DFT results

Calculations on ordered Al$_{0.5}$In$_{0.5}$SiS$_{3}$ (P312) with HSE06+D3 yield a calculated band gap E$_{g}$ of 2.74 eV. With DD-r2SCANH, we obtain for WInO$_{4}$ (P-3m1) a calculated band gap E$_{g}$ of 6.53 eV. Calculations on Al$_{3}$GaNPAs$_{2}$ (Cm) with PBEsol0 yield a calculated band gap E$_{g}$ of 1.91 eV. Calculations on strontium aluminum niobate (Fm-3m) (biaxially strained by +3% in the (001) plane) with HSE06 yield a calculated band gap E$_{g}$ of 4.42 eV. With PBEsol, we obtain for Nb3PtO8 (Cm) a calculated band gap E$_{g}$ of 0.00 eV. With PBE0, we obtain for germanium diselenide (P2$_{1}$/c) a calculated band gap E$_{g}$ of 3.28 eV. In experiments on GeSe2 (amorphous, glass), the optical gap is 2.24 eV (approximate). With SCAN, we obtain for Ca$_{2}$Cu$_{2}$ZnO$_{2}$S$_{2}$ (I4/mmm) (biaxially strained by -3% in the (100) plane) a calculated band gap E$_{g}$ of 1.15 eV. With rVV10, we obtain for Au$_{2}$SiSe$_{3}$ (Cc) a calculated band gap E$_{g}$ of 0.94 eV. With HSE06, we obtain for InGa6As7 (R3m) a calculated band gap E$_{g}$ of 0.96 eV. Calculations on ordered LaTa$_{0.5}$Nb$_{0.5}$O$_{4}$ (C2) with evGW0@r2SCAN yield a calculated band gap E$_{g}$ of 5.92 eV. Calculations on Cr$_{2}$Ni$_{3}$ (I4/mmm) (same cell size and shape as Cr$_{2}$Rh$_{3}$) with PBEsol yield a calculated band gap E$_{g}$ of 0.00 eV. Calculations on C$_{6}$H$_{4}$F$_{8}$N$_{2}$O$_{6}$ (P-1) (biaxially strained by +1.6% in the (100) plane) with GW (G0W0 from HSE06) yield a calculated band gap E$_{g}$ of 9.72 eV.